{"formula": "BAs", "case": "Mo migration by the interstitial mechanism, zinc-blende, charge 0", "xc": "CCSD(T) embedded in RPA+", "remark": "In r2SCAN the search met a form with two or more host atoms on other elements' sites, 2.7 eV under the path's top; r2SCAN's value in the smaller cell, where this and the later corrections are taken, differs from the larger cell's by 0.26 eV; The region's orbitals weren't clearly set apart from the rest in both structures, so the two regions may not be alike; this method missed its lab check", "ΔEm for three-dimensional migration [eV]": 3.64}
{"formula": "corundum aluminum(III) oxide", "case": "diffusion of interstitial Ag, q=+1", "xc": "RPA+ on r2SCAN's orbitals", "remark": "this method missed its lab check", "(0 0 1) in-plane migration barrier [eV]": 1.51}